Crystal  Space group  System  Theory  Remark  Result
amorphous SiO₂ with 4.1 OH/nm²  -  dicarbonyl(cyclopentadienyl)(ethyl)ruthenium adsorbed on a full inhibitor layer of (dimethylamino)trimethylsilane (bound by SiMe3(NMe2) + H* → SiC3H9* + C2H7N; 2.8 per nm²), 1.45 nm² surface unit cell  transition-state theory on r2SCAN+rVV10  not checked against measurements; one patch of a glass that a learned potential made; the slab has a lower form; with estimated vibrations  lg(k_des/s⁻¹), molecular desorption, T = 150 °C 12.1
LiPd  P-6m2  r2SCAN structure  r2SCAN + Boltzmann transport with a constant mean free path  this method missed its lab check; so anisotropic that a polycrystal's value can lie far from the mean  low-field Hall coefficient R_0 for H ∥ a at T = 295 K -2.33 ×10⁻¹⁰ m³/C; low-field ordinary Hall coefficient R_H at 295 K for B ∥ c -0.565 ×10⁻¹⁰ m³/C; orientationally averaged weak-field ordinary Hall coefficient at 295 K -1.74 ×10⁻¹⁰ m³/C